Computed values

* Mg3MoO6 in R3, at 300 K: r2SCAN frequency below which heat is carried in 100 nm grains (50%) 101 cm-1, frequency below which heat is carried in 100 nm grains (90%) 270 cm-1